Simulation summary

* Sc2ZnO4 spinel: r2SCAN meta-GGA m_e* 0.47 m₀
* Sn2TiS6 (P-3m1, no. 164), biaxially strained by +1.6% in the (0001) plane: PBE+D3(BJ) (remark: doubtful) m_e* 1.06 m₀
* ZrAl2SrO6 (Imm2, no. 44), biaxially strained by +0.8% in the (001) plane: DFT (PBE) m_e* 1.27 m₀
* Al4Se3S (P3m1, no. 156), lattice parameters set to Ga4Se3S values: r2SCAN+D3(BJ) m_e* 0.51 m₀
* HfTiO4 (P-4m2), on the lattice of HfSnO4: r2SCAN meta-GGA (remark: doubtful) m_e* 1.24 m₀
* Zr3La2K2O10 (I4/mmm, no. 139): DFT (PBE) m_e* 1.13 m₀
* rock-salt SrSe: rev-vdW-DF2 m_e* 0.37 m₀
* HfSi5C6 (R3): GFN1-xTB (tight binding) (remark: doubtful) m_e* 5.92 m₀
* GeSi4C5 (P3m1, no. 156), lattice parameters set to SnSi4C5 values: GFN1-xTB (tight binding) m_e* 0.82 m₀
* Lu2YLaO6 (Pm, no. 6): SCAN m_e* 0.57 m₀
* Al2GaP3 (P3m1, no. 156): DFT (PBEsol) m_e* 0.34 m₀
* SiCO4 (C222_1, no. 20), uniaxial strain ε = -2.4% along [001]: PBE+D3 m_e* 0.57 m₀
* Ag2PbSnSe4 (I-4), +2.25% shear strain between [110] and [001]: PBE+D3(BJ) (remark: doubtful) m_e* 0.43 m₀
* LiBGeO4 (I-4, no. 82): DFT (PBEsol) m_e* 0.59 m₀
* SnS2, freestanding sheet, in-plane strain: +2%, biaxial: DFT-LDA m_e* 0.37 m₀
* In2ScYN4 (Cm, no. 8): r2SCAN meta-GGA m_e* 0.18 m₀
* cubic SrF2 (Fm-3m): PBE+D3(BJ) m_e* 0.50 m₀
* AlGa2BAs4 (Pm, no. 6), uniaxial strain ε = +0.75% along [100]: MS2 m_e* 0.21 m₀
* Ti3ZrO8 (P1, no. 1): DFT (PBE) m_e* 0.74 m₀
* ZnCd4Te5 (Imm2, no. 44), biaxially strained by -1.5% in the (001) plane: optB88-vdW m_e* 0.05 m₀
* GaAlAg2S4 (I-4, no. 82): DFT (PBEsol) m_e* 0.18 m₀
* YAgCs2Cl6 (Fm-3m, no. 225): DFT (PBE) m_e* 0.40 m₀
* Sn2CaSrO6 (Pmma, no. 51), Pmma-type order, 67% pairs of dissimilar atoms: r2SCAN meta-GGA m_e* 0.36 m₀
* CuP2 (P2_1/c, no. 14), uniaxial ε_[010] = +2.4%, ε_⊥ = 0: DFT (PBEsol) m_e* 0.50 m₀
* magnesite (MgCO3), biaxially strained by -1.5% in the (11-20) plane: DFT (PBE) m_e* 1.22 m₀
* GaAlN2 (Pmn21), -3% biaxial strain in the (100) plane: GLLB-SC m_e* 0.29 m₀
* NbLaBa2O6 (C2/m, no. 12), +1.5% biaxial strain in (010), no Poisson relaxation: AM05 m_e* 0.76 m₀
* Al2O3 (Pna2_1, no. 33): DFT (PBE) m_e* 0.37 m₀
* Zr2ThO6 (C2/m, no. 12): r2SCAN meta-GGA m_e* 1.70 m₀
* Cu3TeS3Cl (R3m, no. 160), biaxially strained by +1% in the (0001) plane: DFT (PBEsol) (remark: doubtful) m_e* 0.35 m₀
* AlCu2ScO4 (P-3m1, no. 164): mBJ m_e* 0.68 m₀
* Al3AsSb2 (P3m1), -2% biaxial strain in the (10-10) plane: PBE+D3 m_e* 0.12 m₀